Calculations on MgCN$_{2}$ (space group R$\bar{3}$m) with HSEsol yield a calculated widest gap near the Fermi level of 5.023 eV and a calculated gap between filled and empty levels of 5.023 eV.

With HSE03, we obtain for the (100) face of Hf$_{2}$Co$_{2}$Au (space group P4/mbm) (film 3.5 angstroms in thickness) a calculated band gap of 0.00 eV.

Calculations on Cl substituting for Se in MoCu3Se4 (space group P-43m) (1 in 16) with DFT-r2SCAN yield a substitution energy of 0.70 eV.

With PBEsol+DMFT, we obtain for a neutral Mn vacancy ($\mathrm{V_{Mn}}$) in LaMn$_{2}$Al$_{2}$C (space group P4/mmm) (supercell of 24 atoms) a largest lasting moment of a d shell in the paramagnet of 2.144 μB and a largest instantaneous moment of a d shell of 2.729 μB.

Calculations on the (010) face of Zr$_{2}$NiS$_{4}$ (space group Cm) (film 3.6 angstroms in thickness) with r2SCAN+rVV10 yield an electron affinity of 4.39 eV.

Calculations on a neutral Sr-on-Zn antisite defect ($\mathrm{Sr_{Zn}}$) (4-fold site) in Sr$_{2}$Zn$_{3}$SnGe$_{4}$ (space group P$\bar{4}$m2) (30-site supercell, all Δμ = 0 relative to the elemental phases) with DFT-r2SCAN yield a formation energy of 0.14 eV.

Calculations on K$_{2}$InGaS$_{4}$ (space group Pc) with DFT-r2SCAN yield a formation energy of -1.15 eV/atom.

Calculations on GaAlBAs$_{3}$ (space group Pm) with TM yield a mean electron effective mass of 0.31 m_e.

With DD-r2SCANH, we obtain for a Bi-for-Zn substitution ($\mathrm{Bi_{Zn}}$) (site 2 of 2) in Mg$_{5}$Zn$_{3}$Se$_{8}$ (space group Cmm2) (1-in-6 replacement) a calculated gap between filled and empty levels of 1.414 eV, a net spin moment of the cell of 1 μB and a largest spin moment on one atom of 0.331 μB.

Calculations on HfTa$_{2}$Nb$_{3}$C$_{6}$ (space group P3m1) with TM yield a density of states within about 0.4 eV of the Fermi level of 0.323 states/eV per atom.

With rVV10, we obtain for a nanosheet of InAt$_{3}$ (space group C2/m) (1L) an ionization energy of 5.80 eV.

With HISS, we obtain for a (101)-oriented slab of LaSc$_{5}$Zn$_{4}$ (thickness t ≈ 10 Å (ordered-cell indices), Zr substitution at the outermost Sc sites) a calculated band gap of 0.00 eV.

Calculations on anosovite-type Ta$_{3}$N$_{5}$ with revTPSS yield a calculated band gap of 1.23 eV.

Calculations on the (010) face of Ti$_{2}$W (space group P2$_{1}$/m) (film 8.9 angstroms in thickness) with DFT-PBEsol yield a density of states within about 0.2 eV of the Fermi level of 1.316 states/eV per atom.

With DFT-PBEsol, we obtain for a (100) film of CsBi2F7 (about 7 Å thick (on the ordered crystal's own axes), with H for the outermost F) an ionization energy of 6.50 eV.

Calculations on the (100) surface of Cs2GeCl5Br (space group I4mm) (11.0 Å film) with DFT-HSE06 yield an electron affinity of 4.21 eV.

Calculations on a Br-for-Te substitution ($\mathrm{Br_{Te}}$) in CdHg$_{3}$SeTe$_{3}$ (space group R3m) (1-in-12 replacement) with DFT-HSE06 yield a calculated widest gap near the Fermi level of 0.366 eV and a calculated gap between filled and empty levels of 0.000 eV.

Calculations on Ga$_{5}$Al$_{2}$N$_{5}$P$_{2}$ (space group P1) with r2SCAN+D3(BJ) yield a calculated widest gap near the Fermi level of 0.384 eV and a calculated gap between filled and empty levels of 0.384 eV.

Calculations on the (010) face of In$_{3}$Al$_{2}$N$_{3}$P$_{2}$ (space group Cm) (film 5.4 angstroms in thickness) with optB88-vdW yield an electron affinity of 4.48 eV.

Calculations on the (100) face of TiCoGe (space group Pnma) (film 6.1 angstroms in thickness) with DFT-PBEsol yield a surface energy of 2.43 J/m2.

With BEEF-vdW, we obtain for BeZnTeS (space group Cm) an energy of mixing from BeZnTe2 and BeZnS2 in the R3m structure of 66.41 meV/atom.

Calculations on La$_{2}$RhCo$_{3}$As$_{4}$ (space group P$\bar{4}$m2) with DFT-PBEsol yield a bulk modulus of 144 GPa.

With DFT-HSE06, we obtain for the (100) surface of Ba2InTe4 (space group P21/m) (7.8 Å film) (remark: doubtful) a work function of 4.63 eV.

With HISS, we obtain for the (110) face of NiNbO$_{4}$ (space group I4$_{1}$md) (film 9.3 angstroms in thickness) a net magnetic moment of 0.17 μB/atom.